Task: estimate the HSE result for hexagonal iron monogermanide [P6/mmm, hexagonal] (uniaxially strained by -1.2% along [11̄00]).
Answer: lowest ω_opt(Γ) (< 0 if imaginary) 95.90 cm^-1

Q: What does r²SCAN+SOC give for ordered TaTiGe₀.₅Si₀.₅ [P4mm, tetragonal] (+2.25% [110]/[001] shear strain)?
A: The average DOS within approximately ±0.2 eV of the Fermi level is 0.506 states/eV per atom, the total energy per atom referenced to zero strain is 2.066 meV/atom and the stress in shear is 1.825 GPa.

Task: estimate the GGA-PBEsol result for Hf2AlC MAX phase [P63/mmc].
Answer: ΔEf -0.73 eV/atom

Q: What does HSE give for ordered Hg₀.₅Zn₀.₅Te [Cm, monoclinic]?
A: The calculated VBM–CBM gap is 0.90 eV.

Q: What does r²SCAN+D3(BJ)-ATM give for ZnCdGa4O8 [C2/m] (+1.2% shear strain between [001] and [010])?
A: The total energy per atom referenced to zero strain is 0.265 meV/atom and the stress in shear is 0.659 GPa.

Q: What does MACE-MPA-0 (machine-learned potential) give for ordered Mg₀.₄Cd₀.₆S₀.₈Se₀.₂ [R3m, rhombohedral] (remark: without LO-TO splitting)?
A: The highest-frequency Γ mode without LO–TO splitting is 348 cm^-1.

Task: estimate the GGA-PBEsol result for HfPdTe₄ [P3̄m1, trigonal].
Answer: elastic stiffness coefficient c33 47.65 GPa, elastic stiffness coefficient c44 20.40 GPa, (ρλ)_avg over directions 34.53 10⁻¹⁶ Ω m², in-plane ρ0 × λ (⊥ c) 28.39 10⁻¹⁶ Ω m², ρλ along the c-axis 60.88 10⁻¹⁶ Ω m² and ν_VRH 0.250

Task: estimate the GGA-PBEsol result for FePt₃ [I4/mmm, tetragonal].
Answer: lowest ω_opt(Γ) (< 0 if imaginary) 103.2 cm^-1

Q: What does SevenNet-l3i5 (machine-learned potential) give for Sc6Se5S [P-62m]?
A: The incompressibility is 82 GPa.

Task: estimate the r²SCAN+SOC result for In4AlGaP2As4 [Cm] (-1.5% biaxial strain in the (001) plane).
Answer: calculated VBM–CBM gap 0.64 eV

Q: What does SevenNet-0 (machine-learned potential) give for ordered BiAl₀.₇₅Ga₀.₂₅O₃ [P1̄, triclinic]?
A: The Hill shear modulus is 76.39 GPa, the Hill Young's modulus EH is 197.4 GPa, the ν_VRH is 0.292, the longitudinal sound velocity vl (polycrystalline) is 5.489 km s⁻¹, the transverse wave speed cT in a polycrystalline solid is 2.975 km s⁻¹ and the Debye characteristic temperature from elastic data is 440.0 K.

Task: estimate the PET-OMat-S (machine-learned potential) result for W₅Cr [P4/mmm, tetragonal].
Answer: ΔEf 0.04 eV/atom

Q: What does Tersoff (force field) give for ordered Ge₀.₁₂₅Si₀.₈₇₅ [Cm, monoclinic] (-2.4% biaxial strain parallel to (001)) (remark: without LO-TO splitting)?
A: The highest-frequency Γ mode without LO–TO splitting is 554 cm^-1.

Q: What does r²SCAN give for MoWIrCu [F222, orthorhombic]?
A: The atomic volume is 14.3 Å³ per atom.

Task: estimate the rVV10 result for Hf2ZrTiS4Se4 [C2/m].
Answer: incompressibility 38 GPa

Q: What does vdW-DF3-opt2 give for BaSnS2 [Pm] (remark: doubtful: it includes the strain energy of another functional's geometry)?
A: The ΔEf is -1.47 eV/atom.

Q: What does PET-OMat-S (machine-learned potential) give for Na₂La₄Ta₂S₁₁O [P1, triclinic] (P = 1.5 GPa)?
A: The atomic volume is 22.3 Å³ per atom.

Q: What does r²SCAN give for Mg2Pt5Cu [I4/mmm]?
A: The cell length a is 5.572 angstrom, the lattice constant c is 7.637 angstrom, the density ρ is 15.23 g cm⁻³ and the mean NN distance is 2.743 angstrom.

Q: What does GGA-PBEsol give for ordered In₀.₈Al₀.₂P₀.₂Sb₀.₈ [R3m, rhombohedral]?
A: The ΔEf is -0.08 eV/atom.

Task: estimate the SCAN result for V₃CN₂ [Immm, orthorhombic] (remark: doubtful: it includes the strain energy of another functional's geometry).
Answer: ΔEf -0.96 eV/atom

Task: estimate the PET-OMAD-S (machine-learned potential) result for Na₂Mg₂Si₂O₇ [P3̄1m, trigonal].
Answer: atomic volume 10.8 Å³ per atom

Task: estimate the PET-OMAD-S+D3(BJ) (machine-learned potential) result for La₃LuS₆ [P3m1, trigonal] (remark: doubtful: it relaxed to a cell whose proportions differ from the given one's by over 8%).
Answer: elastic stiffness coefficient c44 29.79 GPa, ν_VRH 0.368, longitudinal sound velocity vl (polycrystalline) 3.974 km s⁻¹, transverse wave speed cT in a polycrystalline solid 1.817 km s⁻¹ and Debye characteristic temperature from elastic data 213.0 K

Q: What does AM05 give for La₂ZrInO [P4/mmm, tetragonal]?
A: The average DOS within approximately ±0.2 eV of the Fermi level is 0.946 states/eV per atom.

Task: estimate the OFR2 result for ZrSn₂O₆ [P3̄1m, trigonal] (remark: doubtful).
Answer: directionally averaged hole effective mass (harmonic mean) 1.270 mₑ